Simulation summary

Crystal & System & Theory & Remark & Result \\
\hline
a free-standing (011) film of 12 cation layers cut from polar orthorhombic (Pca21) ZrO2 & polar axis c, with 1 × (F⁻ added on the positive face and O replaced by F on the negative face) per 38 Å² cell & r2SCAN+rVV10 & not checked against measurements & cation sublattice layer spacing L1–L2 (L1 at the positive face of the polarization P) 1.400 Å; cation sublattice layer spacing L2–L3 (L1 at the positive face of the polarization P) 1.986 Å; cation sublattice layer spacing L3–L4 (L1 at the positive face of the polarization P) 1.741 Å; cation sublattice layer spacing L4–L5 (L1 at the positive face of the polarization P) 1.825 Å; cation sublattice layer spacing L5–L6 (L1 at the positive face of the polarization P) 1.776 Å; cation sublattice layer spacing L6–L7 (L1 at the positive face of the polarization P) 1.801 Å \\
a free-standing (011) film of 4 cation layers cut from polar orthorhombic (Pca21) Hf0.5Zr0.5O2 & polar axis c, Hf and Zr in alternate planes, 1×2 cell, with 1 × (O²⁻ added on the positive face and O²⁻ taken off on the negative face) per 75 Å² cell, faces named by its polarization as cut & r2SCAN+rVV10 & not checked against measurements; the film left that phase as it relaxed, and what it became depends on the search & cation sublattice layer spacing L1–L2 (L1 at the positive face of the polarization P) 1.017 Å; cation sublattice layer spacing L2–L3 (L1 at the positive face of the polarization P) 2.477 Å; cation sublattice layer spacing L3–L4 (L1 at the positive face of the polarization P) 1.333 Å \\
unsupported 6-cation-layer HfO2 (010) slab cleaved from the monoclinic P21/c phase & H2O coverage of 3 per 26 Å² on each side & r2SCAN+rVV10 & not checked against measurements & interlayer spacing between cation layers 1 and 2 (numbered from the surface, averaged over both faces) 2.597 Å; interlayer spacing between cation layers 2 and 3 (numbered from the surface, averaged over both faces) 2.593 Å; interlayer spacing between cation layers 3 and 4 (numbered from the surface, averaged over both faces) 2.592 Å \\